First-principles data

Calculations on the reaction O-H* + HfCl4 → O-HfCl3* + HCl at a full inhibitor layer of tris(dimethylamino)(methyl)silane (bound by SiMe(NMe2)3 + H* → SiC5H15N2* + C2H7N; 1.4 per nm²) on amorphous SiO2 surface with an OH density of 4.1 nm⁻² (at a gas pressure of 10 Pa, in a 1.45 nm² simulation cell) with transition-state theory on ωB97M-V//r²SCAN+rVV10 (remark: not checked against measurements; one patch of a glass that a learned potential made; the slab has a lower form; with estimated vibrations) yield an Arrhenius parameter Ea for the rate constant from the adsorbed state at 250 °C of 0.70 eV, a log10 of the rate constant from the adsorbed state in s⁻¹ at 250 °C of 6.3 and a log10 of the reaction probability at 250 °C of -2.7.